SrAg2GeSe2S2 in C2 | r2SCAN (remark: signs depend on the cell's orientation) | piezoelectric strain coefficient d34: 14.4 pC/N | piezoelectric strain coefficient d36: -0.6 pC/N